Computed values

With optB88-vdW//r2SCAN+rVV10, we obtain for the reaction N-H* + Hf(NMe2)4 → N-Hf(NMe2)3* + HNMe2 (Hf(NMe2)4 = tetrakis(dimethylamido)hafnium) at a full inhibitor layer of (3-aminopropyl)triethoxysilane (bound by APTES → SiC9H22NO3* + H*; 1.7 per nm²), less one molecule per cell, on a-Si<sub>3</sub>N<sub>4</sub> with an areal density of 4.3 per nm² for NH<sub>2</sub> and 4.3 per nm² for NH (A = 1.16 nm² per cell) (remark: not checked against measurements; its edge-sharing tetrahedra may be unusually reactive; one patch of a glass that a learned potential made; the slab has a lower form) a transition-state energy (relative to the separated reactants) of -0.88 eV, an activation barrier (from the adsorbed state) of 0.33 eV, a shift of the transition-state energy by the inhibitor (inhibited less uninhibited surface, each at its best site) of 0.05 eV, a reaction energy (from the separated reactants to the adsorbed products) of -1.06 eV and a reaction energy (from the separated reactants to the separated products) of -1.20 eV.
With optB88-vdW//r2SCAN+rVV10, we obtain for the reaction Ir(MeCp)(chd) → Ir(chd)* + MeCp* (Ir(MeCp)(chd) = (1,3-cyclohexadiene)(methylcyclopentadienyl)iridium) on clean Cu(111) surface (A = 0.88 nm² per cell) (remark: r2SCAN+rVV10 missed its lab check on barriers) an activation barrier (from the adsorbed state) of 0.86 eV and a transition-state energy (relative to the separated reactants) of 0.05 eV.
With optB88-vdW//r2SCAN+rVV10, we obtain for the reaction C5H13O2Si* + H2O → C5H14O3Si + H* at a full inhibitor layer of trimethoxy(propyl)silane (bound by Si(nPr)(OMe)3 + H* → SiC5H13O2* + CH4O; 2.0 per nm²) on amorphous WO<sub>3</sub> with 4.1 × 10¹⁴ OH/cm² (model of W native oxide) (A = 1.46 nm² per cell) (remark: r2SCAN+rVV10 missed its lab check on layers' densities and losses; one patch of a glass that a learned potential made) an activation barrier (from the adsorbed state) of 0.99 eV, a transition-state energy (relative to the separated reactants) of 0.64 eV, a reaction energy (from the separated reactants to the adsorbed products) of -0.18 eV, a reaction energy (from the separated reactants to the separated products) of 1.22 eV and a desorption energy of the gaseous product of 1.40 eV.
Calculations on the reaction AlMe2(OiPr) → AlMe(OiPr)* + Me* (AlMe2(OiPr) = isopropoxodimethylaluminium) at a full inhibitor layer of butanethiol (bound by BuSH → C4H9S* + ½ H2; 6.1 per nm²), less one molecule per cell, on clean W(110) surface (A = 1.48 nm² per cell) with optB88-vdW//r2SCAN+rVV10 (remark: not checked against measurements; from a constrained structure, not a true saddle; the inhibitors move aside, over an unknown barrier; the reference layer relaxed to a lower form; the top may be a constrained point on the way into the layer) yield a transition-state energy (relative to the separated reactants) of 0.03 eV and a shift of the transition-state energy by the inhibitor (inhibited less uninhibited surface, each at its best site) of 2.57 eV.
Calculations on MoCl5 adsorbed on bare W<sub>2</sub>N(001) isostructural with tetragonal β-Mo<sub>2</sub>N (A = 1.46 nm² per cell) with optB88-vdW//r2SCAN+rVV10 (remark: not checked against measurements; its electronic state is in doubt; the slab has a lower form) yield a molecular adsorption energy (negative if bound) of -7.12 eV.
With transition-state theory on rev-vdW-DF2//r2SCAN+rVV10, we obtain for the reaction Ru(EtCp)2 → C14H17Ru* + H* (by C-H scission; Ru(EtCp)2 = bis(ethylcyclopentadienyl)ruthenium) at a full inhibitor layer of acetic acid (bound by AcOH + OH* → C2H3O2* + H2O; 3.8 per nm²) on disordered RuO<sub>2</sub>/Ru(0001) with 3.8 OH nm⁻², a stand-in for ruthenium's native oxide (10 Pa gas pressure, 1.57 nm² cell) (remark: not checked against measurements; an unconfirmed saddle; its electronic state is in doubt; one patch of a glass that a learned potential made; with estimated vibrations) a Arrhenius activation energy of the reaction from the adsorbed state (250 °C) of 1.79 eV, a log10 of the rate constant of the reaction from the adsorbed state in s⁻¹ (250 °C) of -3.7, a log10 of the reverse rate constant in s⁻¹ (250 °C) of 6.9 and a log10 of the forward rate per site in s⁻¹, ignoring the reverse reaction (250 °C) of -10.0.
Calculations on the reaction O-[C6H12BO2]* + MoCl5 → O-MoCl4* + [C6H12BO2]Cl at a full inhibitor layer of pinacolborane (bound by HBpin + H* → BC6H12O2* + H2; 2.7 per nm²), less one molecule per cell, on amorphous Al<sub>2</sub>O<sub>3</sub> film surface with an areal OH density of 7.2/nm² (10 Pa gas pressure, 1.11 nm² cell) with transition-state theory on HSE06-D3(BJ)//r2SCAN+rVV10 (remark: not checked against measurements; an unconfirmed saddle; one patch of a glass that a learned potential made; the slab has a lower form; with estimated vibrations) yield a Arrhenius activation energy of the reaction from the adsorbed state (400 °C) of 1.07 eV, a log10 of the rate constant of the reaction from the adsorbed state in s⁻¹ (400 °C) of 6.0, a log10 of the reverse rate constant in s⁻¹ (400 °C) of 9.9 and a log10 of the reaction probability per collision (400 °C) of -2.4.
Calculations on the reaction Ru(EtCp)2 → RuC14H17* + H* (Ru(EtCp)2 = bis(ethylcyclopentadienyl)ruthenium) at a full inhibitor layer of butanethiol (bound by BuSH → C4H9S* + H*; 0.7 per nm²) on dehydrated a-SiO<sub>2</sub> (1.4 free OH nm⁻², strained and exposed Si) (A = 1.45 nm² per cell) with ωB97M-V//r2SCAN+rVV10 (remark: not checked against measurements; one patch of a glass that a learned potential made; the slab has a lower form) yield a reaction energy (from the separated reactants to the adsorbed products) of -0.01 eV.
Calculations on the reaction Ru(CO)3(chd·H)* + H2 → RuH(CO)3(chd·H)* + H* (with that H on an atom that held the fragment) on amorphous TiO2 with 4.1 OH per nm², carrying the product of O-H* + Ru(chd)(CO)3 → O-Ru(CO)3(chd·H)* (A = 1.46 nm² per cell) with r2SCAN+rVV10 (remark: one patch of a glass that a learned potential made) yield a length of the new H-O bond in the product of 0.96 Å and a length of the new Ru-H bond in the product of 1.64 Å.
Calculations on the reaction [C6H6N]* + Ru(tmm)(CO)3 → [C6H6N]Ru(tmm)(CO)2* + CO (Ru(tmm)(CO)3 = tricarbonyl(trimethylenemethane)ruthenium) at a full inhibitor layer of aniline (bound by aniline → C6H6N* + H*; 3.6 per nm²) on bare Si-Co-Si-terminated CoSi<sub>2</sub>(111) surface (10 Pa gas pressure, 1.10 nm² cell) with transition-state theory on optB88-vdW//r2SCAN+rVV10 (remark: not checked against measurements; from a constrained structure, not a true saddle; with estimated vibrations) yield a log10 of the rate constant of the reaction from the adsorbed state in s⁻¹ (250 °C) of -39.4.
With transition-state theory on rev-vdW-DF2//r2SCAN+rVV10, we obtain for the reaction O-H* + Hf(NMe2)4 → O-Hf(NMe2)3* + HNMe2 (Hf(NMe2)4 = tetrakis(dimethylamido)hafnium) at a full inhibitor layer of isopropanol (bound by iPrOH + OH* → C3H7O* + H2O; 5.0 per nm²) on amorphous HfO<sub>2</sub> film surface with an areal OH density of 6.7/nm² (10 Pa gas pressure, 1.19 nm² cell) (remark: not checked against measurements; from a constrained structure, not a true saddle; one patch of a glass that a learned potential made; the final products' energy is unknown; with estimated vibrations) a log10 of the net rate per site in s⁻¹, ignoring competing reactions (150 °C) of -50.8, a log10 of the net rate per site in s⁻¹, ignoring competing reactions (250 °C) of -42.1 and a log10 of the net rate per site in s⁻¹, ignoring competing reactions (350 °C) of -36.2.
With optB88-vdW//r2SCAN+rVV10, we obtain for the reaction MoO2Cl2 → MoOCl2(H)* + O* (in which the surface's Si-Ge bond parts, with what it took from the surface in brackets, with further changes of bonds) on Si<sub>0.5</sub>Ge<sub>0.5</sub>(100) with OH on each dimer's Si and H on its Ge, on alternate sides of the row (A = 1.22 nm² per cell) (remark: not checked against measurements; one random arrangement of the alloy; other bonds change too) a reaction energy (from the separated reactants to the adsorbed products) of -1.54 eV.
Calculations on H2O adsorbed on a full inhibitor layer of ethanol (bound by EtOH → C2H5O* + ½ H2; 4.2 per nm²) on clean Pt(111) surface (A = 1.67 nm² per cell) with r2SCAN+rVV10 (remark: this method missed its lab check on layers' densities and losses) yield a molecular adsorption energy (negative if bound) of -0.74 eV.
Calculations on the initial uptake of bis(ethylbenzene)molybdenum with no inhibitor on bare Mo(110) versus amorphous SiO2 with 4.1 Si-CH3 per nm² (precursor at 10 Pa) with transition-state theory on r2SCAN+rVV10 (no better than guessing on published processes) (remark: this method missed its lab check on sticking probabilities; first steps on ideal surfaces, not a film's selectivity; one patch of a glass that a learned potential made; the slab may have a lower form; this approach missed its lab check on selectivity; uptake on Mo(110) may be too high; uptake on methylated SiO2 is rough) yield a log10 of the uptake rate on Mo(110) over that on methylated SiO2 (150 °C) of 26.2, a log10 of the uptake rate on Mo(110) over that on methylated SiO2 (250 °C) of 21.0 and a log10 of the uptake rate on Mo(110) over that on methylated SiO2 (350 °C) of 17.5.
Calculations on bis(cyclopentadienyl)cobalt adsorbed on a full inhibitor layer of butanethiol (bound by BuSH → C4H9S* + ½ H2; 5.7 per nm²) on clean Ru(0001) surface (A = 1.57 nm² per cell) with r2SCAN+rVV10 yield a shortest distance from the molecule's H to an inhibitor's H of 2.32 Å, a height of the precursor's Co above the undisturbed layer's top heavy atom of 3.1 Å and a net Bader charge of the adsorbed molecule of 0.02 e.
With optB88-vdW//r2SCAN+rVV10, we obtain for (1,3-cyclohexadiene)(p-cymene)ruthenium adsorbed on clean Mo(110) surface (A = 1.12 nm² per cell) (remark: not checked against measurements; crowded by its periodic images; the adsorbed molecule has a nearly broken bond) a molecular adsorption energy (negative if bound) of -4.78 eV.
Calculations on the reaction MoOCl4 → MoOCl3* + Cl* on bare Rh(111) (0.99 nm² cell, gas at 10 Pa) with transition-state theory on rev-vdW-DF2//r2SCAN+rVV10 (remark: this method missed its lab check on sticking probabilities; a lower, reacted state exists; an upper limit; its electronic state is in doubt; no saddle was found; r2SCAN+rVV10's magnetism here may be an artefact) yield a log10 of the net rate per site in s⁻¹, ignoring competing reactions (150 °C) of 4.2, a log10 of the net rate per site in s⁻¹, ignoring competing reactions (250 °C) of 4.2, a log10 of the net rate per site in s⁻¹, ignoring competing reactions (350 °C) of 4.1 and a log10 of the net rate per site in s⁻¹, ignoring competing reactions (450 °C) of 4.1.
Calculations on the reaction Ru(CO)3(tmm·H)* + H2 → RuH(CO)3(tmm·H)* + H* (with that H on an atom that held the fragment) on TiN(111), with a full layer of O in the places of the next N, and H on one O in three, carrying the product of O-H* + Ru(tmm)(CO)3 → O-Ru(CO)3(tmm·H)* (0.93 nm² cell) with RPBE//r2SCAN+rVV10 (remark: not checked against measurements; from a constrained structure, not a true saddle; the precursor's own reaction is doubtful; the reference surface relaxed to a lower form) yield an activation barrier (from the adsorbed state) of 0.01 eV and a transition-state energy (relative to the separated reactants) of 0.04 eV.
With rev-vdW-DF2//r2SCAN+rVV10, we obtain for the reaction Ru(dmbd)(CO)3 → Ru(dmbd)(CO)2* + CO* (Ru(dmbd)(CO)3 = tricarbonyl(2,3-dimethylbutadiene)ruthenium) on clean NiSi(010) (Pnma setting, b the shortest axis) (A = 1.13 nm² per cell) (remark: r2SCAN+rVV10 missed its lab check on barriers; a lower, reacted state exists; includes a rearrangement of the surface; the slab has a lower form) an activation barrier (from the adsorbed state) of 0.40 eV.
Calculations on the reaction Mo(PhEt)2 → Mo(PhEt)* + PhEt (Mo(PhEt)2 = bis(ethylbenzene)molybdenum) on OH-terminated 4H-SiC(0001) (one OH per surface Si atom) (10 Pa gas pressure, 0.98 nm² cell) with transition-state theory on HSE06-D3(BJ)//r2SCAN+rVV10 (remark: not checked against measurements; its electronic state is in doubt; on the hexagonally stacked one of this polytype's two terraces; the path was followed in a higher electronic state) yield a Arrhenius activation energy of desorption of the gaseous product (250 °C) of 0.63 eV and a log10 of the rate constant of desorption of the gaseous product in s⁻¹ (250 °C) of 11.2.
With r2SCAN+rVV10, we obtain for bis(ethylcyclopentadienyl)ruthenium adsorbed on a full inhibitor layer of bis(dimethylamino)dimethylsilane (bound by SiMe2(NMe2)2 → SiC6H17N2* + ½ H2; 0.7 per nm²) on clean Co(0001) surface (A = 1.47 nm² per cell) a shortest distance from the molecule's H to the surface's Co of 2.47 Å, a height of the precursor's Ru above the undisturbed layer's top heavy atom of -0.1 Å and a net Bader charge of the adsorbed molecule of -0.10 e.
With transition-state theory on r2SCAN+rVV10, we obtain for the reaction MoO2Br* + H2 → MoHOBr(OH)* on product state of O-H* + MoO<sub>2</sub>Br<sub>2</sub> → O-MoO<sub>2</sub>Br* + HBr on hydroxylated monoclinic ZrO<sub>2</sub>(-111) (4.5 bridging OH nm⁻²) (10 Pa gas pressure, 1.33 nm² cell) (remark: not checked against measurements; with estimated vibrations) a log10 of the prefactor of the reaction from the adsorbed state in s⁻¹ (250 °C) of 11.3 and a log10 of the rate constant of the reaction from the adsorbed state in s⁻¹ (250 °C) of -4.9.
With transition-state theory on r2SCAN+rVV10, we obtain for the reaction Hf(NMe2)4 → C8H23HfN4* + H* (by C-H scission, on the surface's metal atoms; Hf(NMe2)4 = tetrakis(dimethylamido)hafnium) at a full inhibitor layer of ethanol (bound by EtOH → C2H5O* + ½ H2; 7.8 per nm²), less one molecule per cell, on bare cubic TaN(100), distorted (10 Pa gas pressure, 1.54 nm² cell) (remark: not checked against measurements; the ideal slab's distortion is peculiar to this cell; with estimated vibrations) a log10 of the reaction probability per collision (250 °C) of -29.7.
Calculations on tetrakis(dimethylamido)hafnium adsorbed on a full inhibitor layer of aniline (bound by aniline + OH* → C6H6N* + H2O; 4.9 per nm²) on wurtzite-phase ZnO(0001) hydroxylated to a coverage of 5.6 bridge-bonded OH per nm² (A = 1.44 nm² per cell) with rev-vdW-DF2//r2SCAN+rVV10 (remark: not checked against measurements; the polar slab has an unscreened field) yield a molecular adsorption energy (negative if bound) of -0.59 eV.